Mo$_2$W$_2$SeTe$_7$ (P3m1, trigonal) by optB88-vdW => V/N 26.5 Å^3/atom